Calculated properties

When BaCuBiS3 in P21/m is calculated with HSE06, the calculated Eg is 1.88 eV.
We ran PBEsol+SOC on C4H12Cl2CuN20 in P4nc and found that its net spin moment is 0.03 μB/atom.
When ZrTi3S8 in R-3m is calculated with r²SCAN+D3(BJ), the C13 is 10.26 GPa, the C33 is 40.05 GPa, the C44 is 4.00 GPa and the Poisson's ratio (Voigt–Reuss–Hill average) is 0.282.
When Pb2ZnHgTe4 in P2/m is calculated with GAM, the density of states N(E) averaged over approximately EF ± 0.2 eV is 0.251 states/eV per atom.
When HfPdAg in I4mm (+1% uniaxial strain along [110]) is calculated with r2SCAN, the average Poisson strain is -0.241 %.
We ran r2SCAN on K2PdHg2Cl8 in C2/m and found that its volume is 27.1 A^3/atom.
We ran PBEsol+DMFT on La4Ni8CuAgSb6 in I-42m and found that its highest long-lived on-site d-electron moment in the paramagnetic (PM) phase is 0.067 μB, its largest instantaneous d-shell magnetic moment is 0.956 μB and its quasiparticle mass enhancement is 1.235.
When C10H6Cl2N2O4 in P-1 is calculated with rVV10, the calculated smallest valence-to-conduction band gap at the same k-point is 1.316 eV.